Formula & Case & Functional & Remark & ¹⁷O quadrupolar coupling constant C_Q [MHz] \\
\hline
amorphous InGaZnO$_4$ quenched at 270 K/ps & O atom (bonded to 3 Ga at 1.84 to 1.89 Å), non-defective cell, melt-quench realization 5 & r2SCAN with semicore states & such values missed their lab check; a learned potential made the glass & 4.80 \\